Calculated properties

formula	system	theory	remark	result
melt-quenched amorphous InGaZnO₄ (quench rate 270 K/ps)	O atom (bonded to 1 In, 1 Ga and 1 Zn; to 1 In, 1 Ga and 2 Zn without the defect; 3.05 Å from the defect) at an O vacancy (charge +2; the missing O was bonded to 1 In and 2 Zn; nearest metals Zn at 1.9 Å, Zn at 2.3 Å, In at 2.4 Å, Zn at 3.3 Å and In at 3.3 Å)	LAK on r²SCAN geometries	such values missed their lab check; a learned potential made the glass	quadrupole coupling C_Q of ¹⁷O -4.98 MHz
cubic gallium arsenide	complex of a Si-on-As substitution and H in an interstitial position, charge 0, nearly C3v symmetry, local vibrational mode: the 2nd highest of 6, an asymmetric Ga-Si-Ga stretch	r²SCAN	-	harmonic wavenumber 411 cm-1; harmonic wavenumber (64-site cell, one k-point) 419 cm-1; harmonic wavenumber (D in place of the defect's H) 409 cm-1; harmonic wavenumber (³⁰Si in place of ²⁸Si at the defect's Si) 400 cm-1
bare TiN(100)	N atom (bonded to 2 C and Si, and to Ti of the surface; one of 2 alike) of intact adsorbed SiH(NMe2)3, coverage 0.86 per nm²	PBEsol ΔSCF on r²SCAN+rVV10 geometries	not checked against measurements; the hole is probably overscreened in this small cell	core-level N 1s binding-energy shift (relative to N bonded to 2 C and Si in gaseous SiH(NMe2)3, after adding the adsorbate-free surface's work function) -1.46 eV
bare (0001) face of ruthenium	dicarbonyl(cyclopentadienyl)cobalt adsorbed, surface cell area 1.01 nm², p = 10 Pa	transition-state theory on r²SCAN+rVV10	-	log10 of the equilibrium fractional coverage by the intact molecule, ignoring reactions (250 °C) 0.0